With LDA, we obtain for hexagonal Ga₄TeSe₃ in P6₃mc (+1.5% uniaxial strain parallel to [11̄00]) a calculated E_gap of 0.26 eV. With r²SCAN, we obtain for monoclinic VNbO₅ in Cc (+3% [010] uniaxial strain, lateral dimensions fixed) a calculated E_gap of 2.37 eV. Calculations on CaLaIrZn in Amm2 (-0.75% uniaxial strain along [001]) with HSEsol+SOC yield a calculated E_gap of 0.00 eV. With BEEF-vdW, we obtain for MnRu in Imma (on the lattice of VRu) a calculated E_gap of 0.00 eV. Calculations on Ta3ZnN in Cmcm (at 6 GPa) with r²SCAN+SOC yield a calculated E_gap of 0.00 eV. Calculations on orthorhombic Cu₂Tl₂STe in Amm2 with MGGAC yield a calculated E_gap of 0.59 eV. Calculations on monoclinic CuAsSe₄ in C2/m (strained +3.6% in shear between [100] and [010]) with PBEsol+DMFT yield a calculated E_gap of 0.00 eV. Calculations on BaCrS2 in P4/nmm with PBEsol+DMFT yield a calculated E_gap of 0.00 eV. With rev-vdW-DF2, we obtain for SiH4 in C2/c (at 2 GPa) a calculated E_gap of 5.00 eV. Calculations on tetragonal RuTa₇ in I4/mmm with PBEsol yield a calculated E_gap of 0.00 eV. With M06-HF, we obtain for orthorhombic MgB₄ (magnesium tetraboride) in Pnma (+2.4% (100) biaxial strain, out-of-plane dimension fixed) a calculated E_gap of 3.95 eV. Calculations on rhombohedral CB₄Cl₆O in R3m (pressurized to 1.5 GPa) with DD-r²SCANH yield a calculated E_gap of 7.12 eV. Calculations on orthorhombic SnAg₃ in Imm2 with optB88-vdW yield a calculated E_gap of 0.00 eV. Experiment gives SnAg3 (Pmmn) a band gap of 0 eV (a metal, no gap). With r²SCAN, we obtain for In5SbAlP7 in R3m (remark: doubtful: the gap is so narrow that the bands may be crossed or inverted) a calculated E_gap of 0.12 eV. With AM05, we obtain for monoclinic GaSr₂P₂O₈F₂ in P2₁/c (+1.5% (001) biaxial strain, out-of-plane dimension fixed) a calculated E_gap of 0.00 eV. With HSEsol, we obtain for rhombohedral AgTePSe in R3m a calculated E_gap of 0.32 eV.